DFT results

half-Heusler HfNiSn (space group F-43m), (100) surface, no spin by r²SCAN+rVV10 -> surface formation energy 2.33 J/m2